{"compound": "ZnIn2Se4", "space_group": "P-42m", "method": "DFT-PBEsol", "remark": "without LO-TO splitting", "highest phonon wavenumber at q = 0 (without LO–TO splitting) [cm⁻¹]": 211}
{"compound": "K2CdSnS4", "space_group": "C2", "method": "DFT-r2SCAN", "minimum distance from K to its nearest neighbors [Å]": 3.042, "longest K–neighbour distance in the first coordination sphere [Å]": 3.546}
{"compound": "In2SeBr4", "space_group": "I4/mmm", "method": "DFT (LDA)", "average volume per atom [Å³ per atom]": 30.6}
{"compound": "Mg2SiTe2Se2", "space_group": "Fmm2", "method": "r2SCAN+D4", "direction-averaged hole mass m_h (harmonic mean) [m_e]": 0.802, "max. Γ phonon freq. (computed cell) [cm⁻¹]": 414.3, "mixing enthalpy with respect to I-42m Mg2SiSe4 and I-42m Mg2SiTe4 [meV per atom]": 8.396}